r²SCAN with HSE06 band edges predicts that Er replacing Si in 4H-SiC (on the 2a site with 4 C neighbours at a mean 1.88 Å) (remark: such peaks were too low in GaN; this method missed its lab check on levels) has an emission peak if radiative (electron capture at charge 0) of 1.86 eV. r²SCAN with HSE06 band edges predicts that an interstitial C atom in monoclinic ZrO2 (remark: a lower state may be missing; a charge may not be stable; such peaks were too low in GaN) has an emission peak if radiative (hole capture at charge +1) of 1.99 eV.